* formation of 2 H* from surface-bound H<sub>2</sub> on the (321) facet of Mo with SiCl already adsorbed at an areal density of 5.4 nm⁻², cell cross-section 1.11 nm^2: harmonic transition-state theory on rev-vdW-DF2 (remark: this method missed its lab check on clean surfaces' barriers; an adsorbed state may be short-lived; the layer is metastable) log10(k<sub>rev</sub>/s⁻¹) at 300 °C, per site at unit coverages 5.5
* the gas-phase ligand exchange MoO2Cl2 + SiH2I2 → MoO2ClI + SiH2ClI: ωB97M-V//ωB97X-D3(BJ) (remark: not checked against measurements) 298 K activation enthalpy for the singlet channel measured from the separated-reactant asymptote 92.8 kJ/mol
* Ru [P63/mmc], step along [1-210] (that of faces tilted towards (10-10)) on the (10-11) surface, unreconstructed, terrace ending in a close pair of planes, one layer high, from the vicinal (40-43) surface with terraces 18.2 Å wide, lowest-energy edge termination in PBEsol, whose least coordinated atom is Ru with 8 neighbours: r2SCAN+rVV10 on rescaled PBEsol geometries (remark: such dipoles came out smaller than the few measured ones) step-edge dipole p<sub>step</sub> per unit cell along the step (positive if the work function drops) 0.067 D
* Si, Cr<sub>Si</sub> center, charge-neutral, N↑ − N↓ = 2: r2SCAN + T-matrix and Boltzmann transport (remark: this method missed its lab check; leaves out scattering by the defect's spin or reorientation) phonon thermal conductivity at 300 K and a defect density of 1 × 10¹⁷ cm⁻³ 164 W/m-K, κ<sub>lat</sub>(300 K) at a defect concentration of 1×10¹⁸ cm⁻³ 161 W/m-K, phonon contribution to the thermal conductivity at 300 K with 1 × 10¹⁹ defects per cm³ 140 W/m-K, lattice thermal conductivity (LTC) with 1 × 10^20 defects/cm^3 at T = 300 K 84.7 W/m-K, phonon thermal conductivity at 300 K and a defect density of 1 × 10²¹ cm⁻³ 33.2 W/m-K
* the gas-phase reaction GeH3Br → GeH2Br + H: a collision-limit estimate on CCSD(T)//PBE0-D3(BJ) (remark: not checked against measurements) upper bound on log10(k∞/s⁻¹) at 200 °C -21.3, upper bound on log10(k∞/s⁻¹) at 300 °C -14.5, upper bound on log10(k∞/s⁻¹) at 400 °C -9.8
* OH-terminated amorphous HfO<sub>2</sub> (6.7 OH nm⁻²), reaction O-H* + Si(nPr)(OMe)3 → O-Si(nPr)(OMe)2* + MeOH (Si(nPr)(OMe)3 = trimethoxy(propyl)silane), in-plane cell area 1.19 nm², pressure of the gas 10 Pa: transition-state theory on r2SCAN+rVV10 (remark: not checked against measurements; one patch of a glass that a learned potential made; other bonds change too) Arrhenius-form activation energy for release of the gaseous product from the surface at 250 °C 0.79 eV, log₁₀ of the Arrhenius prefactor for desorption of the gaseous reaction product, in s⁻¹, at 250 °C 17.5, common logarithm of k<sub>des</sub> in s⁻¹ for the volatile product at 250 °C 9.9
* wurtzite AlN with 8.33% B on the cation sublattice, the B atoms filling neighboring basal planes in turn, stress-free conditions, Al<sub>44</sub>B<sub>4</sub>N<sub>48</sub> computational cell, concerted polarization reversal of the whole cell via the layered hexagonal geometry: DFT-PBEsol P<sub>sp</sub> (half the switching charge along c) 138.5 μC cm⁻²
* cubic diamond (C), Al<sub>C</sub> center, q = -1, n<sub>def</sub> = 1 × 10²⁰ cm⁻³, no scattering by free carriers: HSE06 (partly with r2SCAN force constants) + T-matrix and Boltzmann transport (remark: the same calculation in r2SCAN missed its lab check on dopants that give free carriers) thermal conductivity (lattice part, 200 K) 1830 W/m-K, thermal conductivity (lattice part, 400 K) 648 W/m-K, thermal conductivity (lattice part, 600 K) 505 W/m-K
* α-quartz SiO<sub>2</sub>(0001) with a geminal silanol density of 9.7 nm⁻², C atom (bonded to 3 H and C; one of 3 alike) of intact adsorbed AlEt3, at a coverage of 0.70/nm²: r2SCAN ΔSCF on r2SCAN+rVV10 geometries (remark: its lab check passed, but had no case like this) C 1s binding energy (referenced to the vacuum level of the adsorbate-free surface, calibrated to one measured line) 289.46 eV
* InGaZnO<sub>4</sub> (amorphous, quench rate = 270 K/ps), O atom (bonded to 1 In and 2 Ga at 1.87 to 2.20 Å), pristine structure from quench run 2: HSE06 on r2SCAN geometries (remark: such values missed their lab check; a learned potential made the glass) ¹⁷O QCC (C_Q) 5.73 MHz
* Ca/Mo co-substituted Pca2₁ ZrO<sub>2</sub> (Ca on 3.12% of cation sites, Mo on 3.12% of cation sites), zero external stress, single Zr<sub>30</sub>CaMoO<sub>64</sub> SQS cell, concerted ferroelectric switching via tetragonal geometry: DFT (r2SCAN) (remark: the same calculation in r2SCAN+rVV10 missed its lab check; real films switch at far lower fields) intrinsic switching field from the maximum slope of the energy path, forward 7.3 MV/cm, ideal coercive field from the steepest point of the switching energy profile, backward 6.8 MV/cm
* wurtzite GaN doped with 25% B on the cation sites, stress-free, one Ga<sub>36</sub>B<sub>12</sub>N<sub>48</sub> SQS, homogeneous ferroelectric reversal along the path through the layered-hexagonal nonpolar reference: DFT-PBEsol P<sub>sp</sub> (half the switching charge along c) 144.8 μC cm⁻²
* Si–Si oxidation in SiH<sub>2</sub>(OH)–Si(SiH<sub>3</sub>)<sub>3</sub> (Si cluster model) by CH3COOOH(aq), stepwise oxidation mechanism, 3 additional explicit waters, etchant concentration 1 mol/L: ωB97M-V/C-PCM//B3LYP-D4 (remark: this method missed its lab check) Gibbs free energy of the reactant complex relative to the separated reactants at 25 °C 31.8 kJ/mol, Gibbs free energy change for forming the intermediate adduct from the separated reactants at 25 °C 76.7 kJ/mol, Gibbs free energy of TS2 (Si–O bond formation, Si–Si and O–O bond cleavage) relative to the separated reactants at 25 °C 88.3 kJ/mol, G(product complex) − G(separated reactants) at 25 °C -482.6 kJ/mol
* atomic O adsorbed on bare zinc-blende ZnS(110), surface coverage 0.82 /nm²: r2SCAN+rVV10 (remark: a bond of the surface opens) shortest bond length between an O atom of the adsorbate and an Zn atom of the surface 1.87 Å, shortest bond length between an O atom of the adsorbate and an S atom of the surface 1.63 Å
* dissociation of adsorbed SiH<sub>3</sub>SiH into adsorbed SiH<sub>3</sub> and adsorbed SiH on the Ru/Si-terminated (110) surface of CsCl-type RuSi: harmonic transition-state theory on r2SCAN+rVV10//rev-vdW-DF2 (remark: the same calculation in rev-vdW-DF2 missed its lab check on barriers) log10(k<sub>rev</sub>/s⁻¹) at 300 °C, per site at unit coverages 8.0
* GaN, F<sub>i</sub> center, spin magnetic moments of 1 and 0 μB in charge states 0 and -1, respectively: HISS + one-dimensional multiphonon theory with HSE06 coupling (remark: one charge is never the lowest (negative U); such values missed their lab check badly, and real capture can be far faster) direct multiphonon electron capture cross-section at 300 K, charge state 0 1.4e-20 cm²
* (2×2) phase of fcc-site O on Ir(111) at 1/4 ML coverage, C atom (bonded to H, O and 2 C) of intact adsorbed AlMe2(OiPr), at a coverage of 0.98/nm²: r2SCAN on r2SCAN+rVV10 geometries (remark: at best metastable, as a reacted form is lower) net Bader charge of the carbon atom in the ground state 0.47 e, Bader charge of C with the core hole (hole charge included) -0.60 e, ΔN<sub>Bader</sub> of the adsorbate (core-hole state minus ground state, overestimates charge transfer) 0.37
* the gas-phase dissociative ionization e⁻ + dmap → (CH3)2NCH2CHCH3 + O⁺ + 2 e⁻, parent molecule: 1-dimethylamino-2-propoxyl radical: PBE0-D3(BJ)//ωB97X-D3(BJ) (remark: not checked against measurements) 0 K thermochemical threshold energy 17.90 eV
* Si2N2O [Cmc21], B on Si's site next to N on O's site, charge +2: DFT (r2SCAN) (remark: the ground state's spin is unsure; the vacancy's electrons may be shared out unevenly) N Bader charge (one atom, 0.8 Å from the defect center) -0.67 e, partial charge q from Bader analysis of one N atom 2.0 Å away from the defect center, the lower in signed value of 2 types there -2.13 e, Bader charge of one N atom 2.0 Å from the defect center (higher value of the 2 types at that distance) -1.12 e, N Bader charge (one atom, 2.1 Å from the defect center) -2.26 e, partial charge q from Bader analysis of one Si atom 3.1 Å away from the defect center, the lower in signed value of 2 types there 2.95 e, Bader charge of one Si atom 3.1 Å from the defect center (higher value of the 2 types at that distance) 3.13 e
* amorphous Ga<sub>2</sub>O<sub>3</sub>, Ga atom (bonded to 5 O at 1.92 to 1.99 Å) (the lower in coupling of 2 such), pristine structure from quench run 2: HSE06 on r2SCAN geometries (remark: such values missed their lab check; a learned potential made the glass) ⁷¹Ga quadrupolar coupling constant C_Q -14.1 MHz
* the gas-phase reaction GaH3(OH2) → GaH3 + H2O: a collision-limit estimate on CCSD(T)//PBE0-D3(BJ) (remark: not checked against measurements) upper bound on log10(k∞/s⁻¹) at 200 °C 10.6, upper bound on log10(k∞/s⁻¹) at 300 °C 11.4, upper bound on log10(k∞/s⁻¹) at 400 °C 12.0
* amorphous indium-gallium oxide (1:1 In:Ga), Ga atom (neighbours O at 1.81, 1.84, 1.85 and 1.89 Å; nearest metal Ga at 3.08 Å; 4.64 Å from the defect) at an O vacancy (charge +1; the missing O was bonded to 3 Ga; nearest metals Ga at 2.0 Å, Ga at 2.0 Å, Ga at 2.4 Å, In at 3.4 Å and Ga at 3.7 Å): LAK on r2SCAN geometries (remark: not checked against measurements; a learned potential made the glass; it may ionize in a larger cell; the isotropic part lacks core polarization; this form is never the stable one in HSE06) A<sub>iso</sub>(⁶⁹Ga) 126 MHz, smallest-magnitude principal value of the ⁶⁹Ga hyperfine tensor 121 MHz, gallium-69 principal hyperfine parameter A of intermediate magnitude 122 MHz, principal ⁶⁹Ga HFCC (largest in magnitude) 134 MHz
* gaseous Ru(dmpd)⁻, triplet, anion of: (2,4-dimethylpentadienyl)ruthenium: ωB97X-D3(BJ) net atomic charge of ruthenium in the Hirshfeld scheme -0.06 e, Hirshfeld charge on the 2,4-dimethylpentadienyl ligand -0.94 e, Hirshfeld spin on Ru 1.80, Hirshfeld spin population on the 2,4-dimethylpentadienyl ligand 0.20
* gaseous Zn(EtCp), name: (ethylcyclopentadienyl)zinc: ωB97M-V//ωB97X-D3(BJ) change in cation energy upon geometry optimization from the neutral structure -0.37 eV, negative of the anion's reorganization energy from the neutral geometry (anion fragments into a loose complex) -0.56 eV
* Sc/Mo co-substituted Pca2₁ ZrO<sub>2</sub> (Sc on 6.25% of cation sites, Mo on 3.12% of cation sites), stress-free, Zr<sub>29</sub>Sc<sub>2</sub>MoO<sub>64</sub> SQS supercell, one configuration: r2SCAN+rVV10 crystal density 5.928 g/cc, effective polar-mode frequency 300 cm-1
* interstitial H in amorphous In-Zn oxide (In:Zn = 1:3), mean over O sites bonded to 4 Zn: DFT (r2SCAN) (remark: a learned potential made the glass; not checked against measurements) energy offset from the mean O site, q = +1 -0.10 eV
* cubic Au [Fm-3m, No. 225], freestanding (110) thin film (t = 0.73 nm), at 300 K, for charge transport in the [1-10] direction in a slab of 5 atomic planes: RPBE on rescaled r2SCAN geometries (remark: not checked against measurements) width-normalized ballistic conductance 8.74 G₀/nm, ballistic conductance per unit area 0.913 ×10¹⁵ S/m², specific ballistic conductance (G/A) divided by its bulk value 1.05, ratio of electrical conductivity to that of the bulk for a common constant relaxation time 1.03
* one N atom replacing one O atom in amorphous In-Ga oxide (In:Ga atomic ratio 2:1), on the site of a host O formerly bound to In (2.12 Å), In (2.15 Å), In (2.24 Å) and In (2.26 Å): HISS (remark: a learned potential made the glass; not checked against measurements, and a related check on crystals missed; a single hole may be bound too weakly; one site in one model) correlation energy U -0.55 eV
* the intermediate in the aqueous oxidation of the Si-Ge bond of Si(SiH3)2(OH)-GeH3 (a cluster model of SiGe) by peracetic acid, 3 further explicit waters, etchant at 1 mol/L, multistep oxidation; at this point: adduct: ωB97M-V/SMD//B3LYP-D4 Si-Ge Wiberg bond order (bond to the leaving group) 0.75, IAO net charge q(Si) of the central atom 0.72 e, net atomic charge of the leaving Ge from IAO population analysis 0.02 e
* an isolated pair of neutral Si and Ta atoms, lowest electronic state found, positive if the Ta end is positive: scalar-relativistic r2SCAN μ(R = 0.6 Å) 4.04 D, μ(R = 0.7 Å) 3.94 D, μ(R = 0.8 Å) 3.13 D, μ(R = 0.9 Å) 2.60 D, μ(R = 1 Å) 1.91 D, μ(R = 1.1 Å) 2.18 D
* cubic Li<sub>2</sub>Pd<sub>3</sub>B [P4<sub>3</sub>32, No. 212], at the r2SCAN equilibrium geometry: r2SCAN + spin-orbit coupling + Boltzmann transport with a constant mean free path (remark: not checked against measurements) transverse ordinary magnetoresistance Δρ/ρ<sub>0</sub> (three-axis mean, B × mean free path = 100 T·nm) 3.7 %, transverse ordinary magnetoresistance Δρ/ρ<sub>0</sub> (three-axis mean, B × mean free path = 1000 T·nm) 110 %, longitudinal orbital MR ratio [ρ(B) − ρ(0)]/ρ(0) at Bℓ = 100 T nm, three-axis mean 1.4 %, longitudinal orbital MR ratio [ρ(B) − ρ(0)]/ρ(0) at Bℓ = 1000 T nm, three-axis mean 18 %
* isolated slab with 2 metal-atom layers built from bulk ferroelectric Pca21 ZrO<sub>2</sub> in the (010) orientation, polar direction c, at the film's own equilibrium in-plane lattice, areas of the bulk-truncated cell, no surface passivation: r2SCAN+rVV10 (remark: not checked against measurements; the film left that phase as it relaxed, and what it became depends on the search) slab energy in excess of the bulk crystal divided by the total area of both surfaces 0.979 J m-2, relative energy ΔE referenced to monoclinic P21/c bulk 853.6 meV per cation, abs. face-to-face vacuum-level offset 0.00 eV